First-principles data

1. α-cristobalite SiO2(101) with 4.9 single silanols per nm², C atom (in C4H10AlO3; bonded to 2 H, C and Al) of the adsorbed product of the step O-AlEt2* + O3 → O-AlEt(OOOEt)* (earlier: AlEt3 monomer binds at O-H and loses Et as C2H6), coverage 0.61 per nm²: r²SCAN ΔSCF on r²SCAN+rVV10 geometries (remark: not checked against measurements; the product may have lower forms) C 1s core-level shift vs. C bonded to 2 H, C and Al in gas-phase Al(C2H5)3 -0.42 eV, ΔBE_initial(C 1s) vs. C bonded to 2 H, C and Al in gaseous triethylaluminum 0.00 eV, ΔEFS, final-state C 1s shift relative to C with 2 H, C and Al neighbours in free triethylaluminium -0.42 eV